Compound  Symmetry  Case  Method  Remark  Result
tetragonal P42/nmc Hf₀.₅Zr₀.₅O₂ with Zn substituting 3.12% of the cation sites and charge-compensating vacancies on 1.56% of the O sites  -  in-plane lattice fixed to the polar phase's (111) plane at 0% biaxial strain, most stable orientation of this phase, one Zr₁₆Hf₁₅ZnO₆₃ special quasirandom structure  r2SCAN+rVV10  not checked against measurements  theoretical energy band gap (counting any defect levels) 4.54 eV
elementary step cyclo[C(CH₂CH₂)CHCHCHCH]* + O* -> cyclo[C(CH₂CH)CHCHCHCH]* + OH* on the Ir(100) surface  -  -  optB88-vdW//rev-vdW-DF2  not checked against measurements  reaction energy E_rxn, non-interacting separate adsorbates -0.45 eV
Si(110), with one H on each top Si atom  -  etch step (*Si)(*SiH)SiH2 → the surface without it + SiH2(g) (SiH2 leaving; once the site has reacted with 1 H2), 1.25 nm² cell  r2SCAN+rVV10  this method missed its lab check on barriers; no saddle was found  activation energy 3.40 eV
hexagonal La₂O₃  P-3m1  O vacancy defect paired with a Si dopant on a La site, charge +2, spin 1/2, on the O site with 6 La at a mean 2.73 Å, about Cs symmetry, nucleus: La with 6 O at 2.32 to 2.70 Å, 4.14 Å from the atom with the most spin, mean of 2 alike  r2SCAN on HSE06 geometries  the isotropic part lacks core polarization  ¹³⁹La Fermi contact hyperfine coupling 123 MHz; lanthanum-139 axial hyperfine parameter b (with A∥ = a + 2b) 16.0 MHz
wurtzite Al₀.₆₇Sc₀.₃₃N(0001) film sandwiched between Ti-terminated TiN(111) electrodes under short-circuit conditions  -  8 cation planes thick, ordered alloy with zigzag chains of the rarer cation, rock-salt TiN strained to fit the film, abrupt single-domain model, with Sc in place of all the outermost cations at its top interface, polarized toward the top interface  PBEsol on r2SCAN+rVV10 geometries  the same calculation in HSE06 missed its lab check; the electrode is strained by up to 5.6%  electron barrier height for polarization directed away from the interface 0.40 eV; φBn at the interface where P points from the film into the electrode 1.17 eV; depth of the valence-band maximum below the electrode Fermi level (P away from the interface) 2.41 eV; p-type Schottky barrier with polarisation pointing towards the interface 1.64 eV
clean Si(001)-(2×1) whose top two atomic layers are Ge  -  neutral S atom on Si's site, 2.36 nm² surface cell  r2SCAN+rVV10  this method missed its lab check; includes a rearrangement of the surface; may include the trapping of the dopant's carrier  segregation energy from the ninth to the fourth atomic layer (under a dimer row), negative if favourable -1.44 eV
α-cristobalite SiO2(101) with 4.9 single silanols per nm²  -  band of the Hf-C stretch of CH3 bonded to Hf (mixed with the Hf-O stretch of O bonded to C and Hf; one mode per cell) at the reacting site after the step O-H* + Hf(MeCp)2Me(OMe) → O-Hf(MeCp)Me(OMe)* + MeCpH, 1.6 nm² cell  rev-vdW-DF2  such values missed their lab check in r2SCAN+rVV10; the product may have lower forms  harmonic frequency 477 cm-1
ordered Hf₀.₅Zr₀.₅O₂  Pc  W dopant on a Hf site paired with a Sr dopant on a Hf site, polar orthorhombic phase, Hf and Zr in alternate (001) planes, charge +1, spin 1/2, about C1 symmetry, nucleus: Hf with 7 O at 2.03 to 2.27 Å, 2.08 Å from the atom with the most spin  HSE06  this charge is never the stable one; the isotropic part lacks core polarization  ¹⁷⁷Hf Fermi contact hyperfine interaction -25.8 MHz; ¹⁷⁷Hf anisotropic hyperfine parameter b (A∥ = a + 2b) -0.82 MHz